At the DFT-PBEsol level, InAl5N6 (Cm) (-0.5% uniaxial strain along [100]) (remark: doubtful) shows a hole conductivity effective mass (directional harmonic mean) of 0.898 mₑ.